crystal	system	functional	remark	result
adsorbed Ru(CO) on Al/Ru-terminated RuAl(110)	-	optB88-vdW//rev-vdW-DF2	the same calculation in rev-vdW-DF2 missed its lab check; some starts fell apart, so it may be short-lived	formation energy (against Ru(s), CH4(g), H2O(g) and H2(g)) 2.42 eV
O-precovered Ir(111) (5.8 O per nm²) with adsorbed CF$_{3}$C(O)O	lateral cell area: 1.03 nm²	RPBE//rev-vdW-DF2	the same calculation in rev-vdW-DF2 missed its lab check on clean surfaces	formation energy (against H2O(g), CH4(g), HF(g) and H2(g)) 5.35 eV; change in adsorption energy from the clean surface (positive if weaker) 0.10 eV
Ni(CH3CH(CH2)CH3)Cl adsorbed on Al-terminated NiAl(100)	-	rev-vdW-DF2	this method missed its lab check	formation energy (against Ni(s), CH4(g), HCl(g) and H2(g)) -0.53 eV
NH2 adsorbed on Mo(110) precovered with 2.3 acac per nm²	1.75 nm² cell, acac: acetylacetonate	rev-vdW-DF2	this method missed its lab check on clean surfaces; the layer rearranges into a lower form than its reference	formation energy (against NH3(g) and H2(g)) -1.07 eV
Rh(100) with adsorbed cyclo-CCCHCHCHCH	-	optB88-vdW//rev-vdW-DF2	the same calculation in rev-vdW-DF2 missed its lab check	formation energy (against CH4(g) and H2(g)) 5.37 eV